Simulation summary

1. Fe<sub>6</sub>Pt<sub>5</sub>Ni (space group Immm), neutral Fe monovacancy (next to 4 Fe, 2 Ni and 6 Pt), 36-atom cell: r²SCAN electronic DOS in a window of about ±0.4 eV centered on the Fermi energy 0.628 states/eV per atom, DOS spin polarization near E<sub>F</sub> -49.77 %, net μ<sub>spin</sub> per cell 60.34 Bohr magnetons, largest single-site spin moment (m<sub>max</sub>) 3.249 Bohr magnetons
2. Y<sub>4</sub>Sn<sub>3</sub> (space group I-43d), neutral Y monovacancy, 28-atom cell: r²SCAN electronic DOS in a window of about ±0.4 eV centered on the Fermi energy 0.467 states/eV per atom
3. Ta2WV3C6 (space group P-1), Ti substituting for V (site 2 of 2), 1 in 6: HSE06 electronic DOS in a window of about ±0.4 eV centered on the Fermi energy 0.269 states/eV per atom
4. Mn<sub>4</sub>IrPt<sub>3</sub>Sn<sub>4</sub> (space group P-43m): TM electronic DOS in a window of about ±0.4 eV centered on the Fermi energy 0.653 states/eV per atom, DOS spin polarization near E<sub>F</sub> -21.94 %, largest single-site spin moment (m<sub>max</sub>) 3.744 Bohr magnetons, ΔE<sub>mix</sub> vs. F-43m MnPtSn and F-43m MnIrSn 2.739 meV atom⁻¹
5. V<sub>6</sub>GeSb (space group Pm-3), Zn-for-Ge substitution, 1 in 4: LDA electronic DOS in a window of about ±0.4 eV centered on the Fermi energy 1.276 states/eV per atom
6. RuPt7Al8 (space group Pm-3m): HSE06 (remark: doubtful) electronic DOS in a window of about ±0.4 eV centered on the Fermi energy 0.289 states/eV per atom
7. Sr2Mg4Sn3Bi (space group P-4m2), neutral Sr vacancy, 30-atom cell: HISS electronic DOS in a window of about ±0.4 eV centered on the Fermi energy 0.224 states/eV per atom
8. Sr3RuSb2O6 (space group P-3m1): r²SCAN electronic DOS in a window of about ±0.4 eV centered on the Fermi energy 0.307 states/eV per atom
9. Sc<sub>3</sub>ZrGe<sub>2</sub>C<sub>2</sub> (space group P3m1): SOGGA11 electronic DOS in a window of about ±0.4 eV centered on the Fermi energy 0.285 states/eV per atom
10. Ti5B6 (space group Cmmm), Zr substituting for Ti (site 3 of 3), 1 in 20: PBEsol electronic DOS in a window of about ±0.4 eV centered on the Fermi energy 0.499 states/eV per atom
11. Y<sub>3</sub>AlC<sub>3</sub> (space group Pmma), B-for-C substitution (next to 1 Al), 1 in 12: r²SCAN electronic DOS in a window of about ±0.4 eV centered on the Fermi energy 0.303 states/eV per atom
12. YZrN2 (space group P4/mmm), neutral Y vacancy, 32-atom cell: PBEsol electronic DOS in a window of about ±0.4 eV centered on the Fermi energy 0.173 states/eV per atom
13. Cu<sub>4</sub>Zn<sub>3</sub> (space group I4/mmm): HSE06 electronic DOS in a window of about ±0.4 eV centered on the Fermi energy 0.210 states/eV per atom
14. Ta<sub>6</sub>VFe (space group I4/mmm), neutral Ta on the Fe site, 32-atom cell: PBEsol electronic DOS in a window of about ±0.4 eV centered on the Fermi energy 1.099 states/eV per atom
15. YAg5 (space group F-43m), neutral Ag-on-Y antisite, 24-atom cell: PBEsol electronic DOS in a window of about ±0.4 eV centered on the Fermi energy 0.439 states/eV per atom
16. MgTi4InN2 (space group P-6m2): MS1 electronic DOS in a window of about ±0.4 eV centered on the Fermi energy 0.522 states/eV per atom
17. Mg<sub>5</sub>Ag<sub>4</sub>Cu (space group P4/mmm), In-for-Ag substitution (8-fold site), 1 in 16: BEEF-vdW electronic DOS in a window of about ±0.4 eV centered on the Fermi energy 0.285 states/eV per atom
18. Na<sub>8</sub>Cu<sub>5</sub>O<sub>10</sub> (space group Cm): HSE06 electronic DOS in a window of about ±0.4 eV centered on the Fermi energy 0.002 states/eV per atom, largest single-site spin moment (m<sub>max</sub>) 0.693 Bohr magnetons
19. Ti5Si2Bi (space group Fmmm), Pb substituting for Si, 1 in 8: LDA electronic DOS in a window of about ±0.4 eV centered on the Fermi energy 1.046 states/eV per atom
20. Ir3RhAl4 (space group I4/mmm), Zn substituting for Al, 1 in 16: rev-vdW-DF2 electronic DOS in a window of about ±0.4 eV centered on the Fermi energy 0.240 states/eV per atom
21. Ti3Ir (space group Immm), neutral Ti vacancy (site 1 of 2), 36-atom cell: HSE06 electronic DOS in a window of about ±0.4 eV centered on the Fermi energy 0.731 states/eV per atom
22. W4ReS9Te (space group Cm, No. 8): r2SCAN+D3(BJ) electronic DOS in a window of about ±0.4 eV centered on the Fermi energy 0.244 states/eV per atom, DOS spin polarization near E<sub>F</sub> 17.60 %, largest single-site spin moment (m<sub>max</sub>) 0.620 Bohr magnetons
23. ZrCo<sub>3</sub>Si<sub>2</sub> (space group P6/mmm), neutral interstitial C, 36-atom cell: HSE06 electronic DOS in a window of about ±0.4 eV centered on the Fermi energy 0.294 states/eV per atom
24. HfZrTiTe<sub>6</sub> (space group P3m1), Y-for-Hf substitution, 1 in 4: r2SCAN+SOC electronic DOS in a window of about ±0.4 eV centered on the Fermi energy 0.322 states/eV per atom